Computed values

compound	symmetry	system	functional	remark	result
alpha-GaN	-	(Sc_{Ga}–Be_{Ga}) defect complex, charge -1, atom: N with 1 Be at 1.79 Å, 2 Ga at 1.92 Å and 1 Sc at 2.04 Å, 1.8 Å from the defect	HSE06 ΔSCF on r2SCAN geometries	such values missed their lab check	N 1s core-level shift relative to the perfect crystal -1.30 eV
cleavage of hydrogen from surface-bound CH4, with CH3 and H both staying adsorbed, on NiAl(100) terminated by aluminum	-	-	harmonic transition-state theory on rev-vdW-DF2	this method missed its lab check on barriers	log10 of the forward rate constant in s⁻¹ at 200 °C 1.9; log10 of the forward rate constant in s⁻¹ at 300 °C 3.2; log10 of the forward rate constant in s⁻¹ at 400 °C 4.2; log10(k_rev/s⁻¹) at 300 °C, per site at unit coverages -1.4; log10 of the reactive uptake coefficient per gas-surface collision at T = 300 °C -8.3
reaction Ni(tmeda)(CH3)Cl* + H* → Ni(tmeda)Cl* + CH4* on Al-terminated Ni2Al3(10-11)	-	tmeda: tetramethylethylenediamine	r2SCAN+rVV10//rev-vdW-DF2	this method puts whole depositions too far uphill; a bond is so stretched that an adsorbate may be little more than its pieces	surface reaction energy ΔE, each adsorbate in its own cell -0.31 eV
WSi2	I4/mmm	V_{W}	r2SCAN + dilute-defect thermodynamics with r2SCAN vibrations	this method missed its lab check on diffusion in compounds; may not be converged with the cell's size	base-10 logarithm of the equilibrium number of defects per lattice site at 400 °C in the stoichiometric compound -14.8; lg c_d at thermal equilibrium, 400 °C, +0.2 at.% Si off stoichiometry, c_d per lattice site -2.5; lg c_d at thermal equilibrium, 400 °C, +0.2 at.% W off stoichiometry, c_d per lattice site -36.1
HfO2 (polar orthorhombic Pca2₁) doped with Ba on 6.25% of the cation sublattice and charge-balanced by vacancies on 3.12% of O sites	-	clamped to the polar phase's (001) plane at -2% biaxial strain, in its own lowest orientation, one quasi-random Hf30Ba2O62 cell	r2SCAN+rVV10	-	ECN of Ba 6.7; average bond distance of Ba to its bonded neighbors 2.604 Å; ECN of Hf 6.5; average bond distance of Hf to its bonded neighbors 2.123 Å; ECN of O 3.2; average bond distance of O to its bonded neighbors 2.124 Å
TaC	Fm-3m	Bi_{Ta}, rich limits set by the pure elements or spontaneous vacancies, ignoring other compounds	optB86b-vdW on r2SCAN geometries	not checked against measurements	heat of solution of bulk bismuth at the Ta-rich limit 6.94 eV; heat of solution of bulk bismuth at the C-rich limit 6.34 eV
bilayer of GaSe-type Ga2SSe (Se-Ga-Ga-S from the bottom) on GaS sliding from AbbA BaaB to AbbA CbbC stacking	-	sites lettered from the bottom, anions in capitals, strained to a common lattice	r2SCAN+rVV10	not checked against measurements	unit-cell parameter 3.618 Å; in-plane biaxial strain of the GaS layer 1.18 %; biaxial strain of the GaSe-type Ga2SSe (Se-Ga-Ga-S from the bottom) layer -1.25 %; magnitude of the electrostatic potential step across a lone GaSe-type Ga2SSe layer on this lattice 0.214 V; change in the potential step ΔV = V(vacuum above) − V(vacuum below) -2.2 mV; out-of-plane 2D switchable polarisation (magnitude of ΔP_z/2) 0.010 pC/m
the gas-phase ligand exchange ScHBr2 + SiH4 → ScH2Br + SiH3Br	-	-	collision-limit rate theory on ωB97M-V//ωB97X-D3(BJ)	not checked against measurements; no saddle was found, and the real rate may be far lower	upper bound on log10(k_∞/cm³ molecule⁻¹ s⁻¹) at 100 °C -28.3; upper bound on log10(k_∞/cm³ molecule⁻¹ s⁻¹) at 200 °C -24.0; upper bound on log10(k_∞/cm³ molecule⁻¹ s⁻¹) at 300 °C -21.3; upper bound on log10(k_∞/cm³ molecule⁻¹ s⁻¹) at 400 °C -19.3
amorphous Nb2O5	-	reaction Nb-O + CH3OH → Nb-OCH3 + H-O of one molecule with one Nb-O bond, at one 2.05 Å bond picked as typical, with the attacked Nb bonded to 7 O, and the leaving O to 2 Nb at an angle of 110° to the bond	r2SCAN+rVV10	barely checked against measurements; a learned potential made the glass; other bonds change too; probably about 0.2 eV too low, to judge by coupled cluster on molecules; the search is unsure in glasses with a metal; the attacked bond doesn't fully break	relative TS energy ΔE_TS (w.r.t. the gas-phase reactant and guest-free glass) 0.73 eV
a shorted capacitor of monoclinic (P21/c) Hf0.5Zr0.5O2 (001) between O-ended IrO2(100) electrodes	-	8 cation planes thick, ordered alloy, clamped to the polar phase's lattice, twofold axis a along the polar phase's long axis, rutile IrO2 strained to fit the film, abrupt single-domain model, at the wider of its two interfaces	r2SCAN+rVV10	not checked against measurements; the film reconstructed here	O(film)–Ir(electrode) contacts per unit interface area 6.3 per nm²; shortest O(film)–Ir(electrode) distance 1.94 Å; mean separation of film O and electrode Ir atoms in contact across the interface 2.00 Å; Hf(film)–O(electrode) contacts per unit interface area 5.0 per nm²; shortest Hf(film)–O(electrode) distance 2.11 Å; mean separation of film Hf and electrode O atoms in contact across the interface 2.18 Å
the reaction ZrSi2(s) + SiCl4(g) → 3 Si(s) + ZrCl4(g)	-	-	RPBE//rev-vdW-DF2	this method missed its lab check, putting depositions too far uphill	reaction energy (electronic) -0.86 eV; Gibbs free energy of reaction at 200 °C and 1 bar partial pressure of each gas -0.99 eV; Gibbs free energy of reaction at 300 °C and 1 bar partial pressure of each gas -1.02 eV; Gibbs free energy of reaction at 400 °C and 1 bar partial pressure of each gas -1.05 eV
gaseous BrF2	-	name: bromine difluoride	binary-encounter-Bethe (BEB) theory on Hartree-Fock orbitals with an ωB97M-V threshold	this method missed its lab check	total electron-impact ionization cross section at the peak 5.16 Å²